Calculated properties

Within RPBE//rev-vdW-DF2, the reaction SiH3CH3* → SiH2CH3* + H* on Ni/Si-terminated NiSi(111) with 1.9 dmap (1-dimethylamino-2-propoxide) per nm² preadsorbed (1.54 nm² cell, dmap: 1-dimethylamino-2-propoxide) (remark: the layer has a lower arrangement that the search missed; the saddle has no imaginary mode on a rigid slab; the barrier may be too low, as DFT didn't follow the whole path; the clean surface's cell may differ in width) is found to have a transition-state destabilisation relative to the clean surface, both energies referenced to the gas (positive = less stable) of 0.02 eV.

oxygen vacancy (V_O) close to the interface between amorphous La2O3 and amorphous HfO2 (a-HfO2 side, 1.2 Å from interface 2, local coordination 3 Hf + 1 La) was studied in HSE (remark: one site in one model; a metastable level; the glass itself may hold the carrier; this method missed its lab check), where its (+1/0) charge transition level above the a-La2O3 VBM equals 3.86 eV, its EC − Et (+1/0, a-La2O3) equals 0.86 eV, its (+1/0) charge transition level above the a-HfO2 VBM equals 4.61 eV and its EC − Et (+1/0, a-HfO2) equals 0.95 eV.

Within harmonic transition-state theory on rev-vdW-DF2, the reaction Ru(tmm)(CO)3* → Ru(CH2C(CH)CH2)(CO)3* + H* on Al-terminated RuAl(100) precovered with 3.1 CH3CH(CH2)CH3 per nm² (1.61 nm² cell, tmm: trimethylenemethane) (remark: this method missed its lab check on clean surfaces' barriers; may be too fast, as any rise to the separated fragments isn't counted) is found to have a log10 kf(200 °C) in s⁻¹ of -0.4, a log10 kf(300 °C) in s⁻¹ of 1.8, a log10 kf(400 °C) in s⁻¹ of 3.4 and a log10 γ (reaction probability per gas-phase collision with the surface, no blocking by the layer, 300 °C) of -7.9.

a freestanding (001)-oriented Hf0.5Zr0.5O2 thin film 8 cation layers thick, cut from the ferroelectric orthorhombic Pca2_1 phase (polarization axis c, Hf/Zr/Hf/Zr plane sequence, bare slab, positive and negative faces refer to the as-cut polarization) was studied in HSE06 on r²SCAN+rVV10 geometries (remark: not checked against measurements; the film left that phase as it relaxed, and what it became depends on the search), where its surface excess energy per unit area relative to the parent crystal, averaged over both sides equals 1.268 J/m², its ΔE vs. bulk monoclinic (P21/c) equals 328.8 meV per cation and its vacuum level difference between the polar faces (positive minus negative) equals 0.00 eV.

Within r²SCAN+rVV10, the reaction Cu* + 2 Cl* + 2 CF3COOH(g) → Cu vacancy + Cu(CF3COO)2(g) + 2 HCl(g) at a top Cu atom (originally bonded to 4 Cl) on (001) CuCl2 surface (surface area of 1.67 nm² per cell) (remark: this method missed its lab check on which materials etch; a lower magnetic state may exist) is found to have an overall reaction energy per removed atom of 3.74 eV.

Within r²SCAN+rVV10//rev-vdW-DF2, the reaction HI* → H* + I* on Ir(111) precovered with 1.9 (Cp) per nm² (in-plane cell area 1.61 nm²) (remark: the same calculation in rev-vdW-DF2 missed its lab check on clean surfaces' barriers; the layer has a lower arrangement that the search missed; counts from the reactant's rearranged layer; the top may be too high, as its layer is in a higher form than the reactant's; the saddle is mainly another motion than the bond's breaking) is found to have a reverse Ea relative to isolated adsorbed products of 2.31 eV.

Within r²SCAN + one-dimensional multiphonon theory with HSE06 coupling, an Ir_Ga center in zinc-blende gallium phosphide (F-43m) (total spin moment of 0 μB in the +2 charge state and 1 μB in the +1 charge state) (remark: such values missed their lab check badly, and real capture can be far faster) is found to have a direct NMP hole capture cross section, 300 K, charge state +1 of 4.6e-16 cm².

The band of the O-H stretch of weakly hydrogen-bonded OH bonded to Si (the higher in wavenumber of 2 such; 3 modes per cell) at the reacting site before the step O-H* + SiPh(OMe)3 → O-SiPh(OMe)2* + MeOH on OH-terminated α-cristobalite SiO2(101) with 4.9 single Si-OH groups per nm² (in-plane cell area of 1.6 nm²) was studied in r²SCAN+rVV10, where its bond length averaged over the stretching bonds equals 0.964 angstrom, its Cartesian IFC between the bonded atoms in the bond direction equals 48.9 eV/Å² and its hydrogen-to-oxygen distance in the hydrogen bond equals 2.55 angstrom.

a single Al adatom on the Al_0.75Co_0.25 surface alloy on Al(111) (alloyed in the top layer only) was studied in GGA-PBEsol (remark: not checked against measurements; a lower route may have been missed; the adatom is partly embedded, or the surface buckles under it; probably depends on the cell's size; the clean slab's structure differs between functionals; the added element's arrangement is assumed), where its adatom migration barrier for hopping in the most favorable direction equals 1.462 eV.

An O atom (neighbours Ga at 1.81 Å (which has 4 O), Ga at 1.82 Å (4 O), Ga at 1.92 Å (3 O); 3.01 Å from the defect) at an O vacancy (charge 0; the missing O was bonded to 3 Ga; nearest metals Ga at 1.6 Å, Ga at 1.6 Å, Ga at 2.7 Å, Ga at 3.1 Å and Ga at 3.6 Å) in amorphous Ga2O3 (1 eV broadening, energy scale calibrated to ZnO's measured peak) was studied in r²SCAN with a full core hole (remark: such values missed their lab check; a learned potential made the glass), where its O K-edge absorption onset at a cross section of 0.25 Mb equals 532.94 eV, its normalized first moment of the O K-edge XAS spectrum over 528–548 eV equals 539.04 eV, its energy of the 1st of 2 peaks in the oxygen K-edge X-ray absorption spectrum equals 536.1 eV and its photon energy of O K-edge absorption peak 2 of 2 equals 546.4 eV.

An O atom (neighbours Ga at 1.91 Å (which has 4 O), Ga at 1.93 Å (4 O), Ga at 2.00 Å (4 O); 2.1 Å from the defect) at an O vacancy (charge +2; the missing O was bonded to 3 Ga; nearest metals Ga at 1.9 Å, Ga at 2.8 Å, Ga at 2.9 Å, Ga at 3.1 Å and Ga at 3.6 Å) in a-GaZnO (Ga:Zn = 5:1) was studied in HSE06 on r²SCAN geometries (remark: such values missed their lab check; a learned potential made the glass; includes a lasting rearrangement of the glass), where its ¹⁷O quadrupolar coupling constant C_Q equals 7.54 MHz and its quadrupole asymmetry parameter η equals 0.20.

cyclic CH2CH2CH2CH2CH2CH2CH2CH2 adsorbed on the Rh(100) surface was studied in optB88-vdW//rev-vdW-DF2 (remark: the same calculation in rev-vdW-DF2 missed its lab check), where its ΔE_ads (negative for stable adsorption) equals -0.99 eV and its E_f (vs. CH4(g), H2(g)) equals 4.47 eV.

Within r²SCAN+rVV10, initially bare Au(111), after adsorbing 6.9 F per nm² (0.87 nm² cell) (remark: a rebuilt layer, which a real surface needn't reach; this method missed its lab check on level shifts) is found to have a surface work function of 6.83 eV and a work function change relative to the unmodified surface of 1.56 eV.

Within HSE, the Zr_Y–Ge_Y center in cubic yttrium oxide (charge +1, spin 1/2, on the Y site with 6 O at a mean 2.28 Å and the Y site with 6 O at a mean 2.28 Å, about C1 symmetry, nucleus: O with 1 Zr at 2.00 Å and 2 Y at 2.21 to 2.30 Å, 3.04 Å from the atom with the most spin) (remark: this charge is never the stable one; the sign means little, as η is near 1) is found to have a ¹⁷O nuclear quadrupole coupling e²Qq/h of -0.96 MHz and a η of 0.98.

Within r²SCAN+rVV10 with HSE06 band edges, N on As's site in Al2SbAs (P-4m2) (an ordered alloy) is found to have a single stable charge state of the dopant of 0.00 e.

the Si–N bond-breaking reaction between HF and Si(OH)3-NH2 (silicon nitride in the cluster approximation) under aqueous conditions (4 additional explicit water molecules, 1 M etchant, associative mechanism) was studied in ωB97M-V/C-PCM//B3LYP-D4 (remark: this method missed its lab check; ωB97M-V's Si-N barriers are far below those from measured etch rates), where its Gibbs free energy barrier at 25 °C (largest rise from the reactants or any preceding minimum) equals 14.4 kJ mol⁻¹ and its log10 of the Eyring rate constant per bond (s⁻¹) at 25 °C and 1 M etchant equals 10.3.

An O atom (bonded to 4 In at 2.08 to 2.21 Å) in In2O3 in the amorphous phase (pristine structure from quench run 7) was studied in HSE06 on r²SCAN geometries (remark: such values missed their lab check; a learned potential made the glass), where its ¹⁷O quadrupolar coupling constant C_Q equals -2.25 MHz.

the aqueous cleavage of the Si-H bond of Si-H on the dimer of a nine-atom cage cut from Si(100) and capped with H (a cluster model of silicon) by F⁻ (3 additional explicit water molecules, 1 M etchant, associative mechanism) was studied in r²SCAN-D4/SMD//B3LYP-D4 (remark: this method missed its lab check; the change with temperature is unreliable), where its log10 of the Eyring rate constant per bond (s⁻¹) at 80 °C and 1 M etchant equals -6.0.

C on Ga's site with added H near the interface of Al2O3 on GaN(0001) (5.9 Å deep in GaN, interface 1, Ga-face (0001) GaN/Al2O3) was studied in HSE (remark: one site in one model; the passivant doesn't stay bonded at the defect; this method missed its lab check), where its C-13 Fermi-contact coupling constant of the atom with the highest spin density, charge state +1 equals 172.6 MHz.

A surface Zr atom (bonded to 6 O, and to Cl of the adsorbate; 1.7 Å below the adsorbate-free surface's top heavy atom; one of 2 alike) beside intact adsorbed Si2Cl6 on hydroxylated m-ZrO2(-111) at a bridging OH coverage of 4.5 nm⁻² (surface coverage 0.75 nm⁻²) was studied in HSE06 ΔSCF on r²SCAN+rVV10 geometries (remark: its lab check passed, but had no case like this; partly dissociated, with a bond stretched by over 18%; a bond of the surface opens; less sure for a transition metal in a compound), where its Zr 3d5/2 relative binding energy (substrate line set to zero) equals 0.20 eV.

Interstitial Mo at the perfect 60° dislocation in silicon (Fd-3m) (Burgers vector 1/2⟨110⟩, line along ⟨110⟩, glide plane (111), core structure: glide set, with a 5/7 ring and its core atoms paired along the line, one defect per 15.4 Å of line) was studied in r²SCAN (remark: this method missed its lab check), where its binding energy to the dislocation (positive = attractive) at a Fermi level 0.21 eV above the VBM equals 0.39 eV and its binding energy to the dislocation (positive = attractive) at a Fermi level 0.34 eV above the VBM equals 0.39 eV.

Within r²SCAN+rVV10, a surface O atom (bonded to 2 Al, and to Al of the adsorbate; level with the adsorbate-free surface's top heavy atom) beside the adsorbed product of the step O-AlMeCl* + O3 → O-AlCl(OOOMe)* (earlier: AlMe2Cl monomer binds at O-H and loses Me as CH4) on α-Al2O3 (0001) (hydroxylated, bridging OH: 15.3 nm⁻²) (surface coverage 0.73 nm⁻²) (remark: the product may have lower forms) is found to have a minimum bond distance r_min(O–Al) of 1.79 angstrom, a maximum bond distance r_max(O–Al) of 1.88 angstrom and a length of the O-Al bond to the adsorbed species of 1.73 angstrom.

The band of the rock of CH3 bonded to Si (mixed with the antisymmetric Si-C stretch of CH3 bonded to Si; the 2nd highest in wavenumber of 3 such; 2 modes per cell) at the reacting site after the step SiMe3(NMe2) → SiMe3* + NMe2* on bare (111)-oriented Cu (in-plane cell area of 0.9 nm²) was studied in rev-vdW-DF2 (remark: not checked against measurements; the product may have lower forms), where its per-cell infrared absorption intensity for light polarized normal to the surface equals 0.2 km/mol.

Within harmonic transition-state theory on RPBE//rev-vdW-DF2, the reaction Hf(HCl)CpNCl* → HfCpNCl* + HCl* on Hf/N-terminated HfN(100) (remark: an earlier saddle may be higher; a reactant or product has no intact minimum) is found to have a log10 kf(200 °C) in s⁻¹ of 13.0, a log10 kf(300 °C) in s⁻¹ of 13.1 and a log10 kf(400 °C) in s⁻¹ of 13.1.